crystal & system & theory & remark & ΔΦ$_{Bn}$ (top interface, vs. stoichiometric interface) [eV] \\
\hline
wurtzite Al$_{0.67}$Sc$_{0.33}$N(0001) capacitor with short-circuited Pt(111) electrodes & 8 cation planes thick, ordered alloy with zigzag chains of the rarer cation, fcc Pt strained to fit the film, abrupt single-domain model, with Al in place of all the outermost cations at its top interface, polarized away from the top interface & LDA on r2SCAN+rVV10 geometries & not checked against measurements & 0.08 \\